Calculated properties

Crystal, Symmetry, System, Method, Result
Sc2Bi2TeSe, P4mm, "+2% biaxial strain in the (100) plane, other dimensions held", r²SCAN, mean distance to the nearest neighbour 2.922 Å; shortest distance from Te to its first shell of neighbours 2.907 Å; longest distance from Te to its first shell of neighbours 3.101 Å
Co₆TaTi, #25, "(001) in-plane biaxial strain of +2%, no out-of-plane cell relaxation", PBEsol, mean distance to the nearest neighbour 2.472 Å; shortest distance from Ti to its first shell of neighbours 2.524 Å; longest distance from Ti to its first shell of neighbours 2.639 Å
SiSe₂ (silicon(IV) selenide), #14, "-3% [010] uniaxial strain, lateral dimensions fixed", HSE06, mean distance to the nearest neighbour 2.278 Å; shortest distance from Se to its first shell of neighbours 2.273 Å; longest distance from Se to its first shell of neighbours 2.292 Å
Co₄MoNb₅, #123, "(001) in-plane biaxial strain of -1.5%, no out-of-plane cell relaxation", r²SCAN, mean distance to the nearest neighbour 2.631 Å; shortest distance from Nb to its first shell of neighbours 2.598 Å; longest distance from Nb to its first shell of neighbours 3.148 Å
Au₆Sn₅, #15, keeping the Cu₆Sn₅ lattice, PBEsol, mean distance to the nearest neighbour 2.569 Å; mean distance from the Au site to its first shell of neighbours 2.681 Å
O₄Sr₃Zn, #38, keeping the Ba₃ZnO₄ lattice, HSE06, mean distance to the nearest neighbour 2.284 Å; mean distance from the Sr site to its 4 nearest neighbours 2.479 Å
Au8Ag3, C2/m, "+3% biaxial strain in the (001) plane, other dimensions held", r²SCAN, mean distance to the nearest neighbour 2.923 Å; shortest distance from Ag to its first shell of neighbours 2.928 Å; longest distance from Ag to its first shell of neighbours 3.005 Å
GaSc2B2P4N, Imm2, on the lattice of GaAl2B2P4N, r²SCAN, mean distance to the nearest neighbour 1.932 Å; mean distance from the Sc site to its 4 nearest neighbours 2.454 Å
ordered Sb₂S₁.₅Se₁.₅, -, "isolated sheet, in-plane ε_xx = ε_yy = +2%", r²SCAN, mean distance to the nearest neighbour 2.545 Å; height between the outermost atoms 6.878 Å; shortest distance from Se to its first shell of neighbours 2.640 Å; longest distance from Se to its first shell of neighbours 2.894 Å
ordered SnS₀.₂Te₀.₈, #44, "(100) in-plane biaxial strain of +3%, no out-of-plane cell relaxation", r²SCAN, mean distance to the nearest neighbour 2.959 Å; shortest distance from Sn to its first shell of neighbours 2.732 Å; longest distance from Sn to its first shell of neighbours 3.816 Å
PtSnSe3, C2/m, +5.4% shear strain between [100] and [010], r2SCAN+rVV10, mean distance to the nearest neighbour 2.486 Å; shortest distance from Se to its first shell of neighbours 2.459 Å; longest distance from Se to its first shell of neighbours 2.584 Å
IrO₄Pb₂, #123, keeping the Ba₂IrO₄ lattice, r²SCAN, mean distance to the nearest neighbour 2.176 Å; mean distance from the Pb site to its 8 nearest neighbours 2.821 Å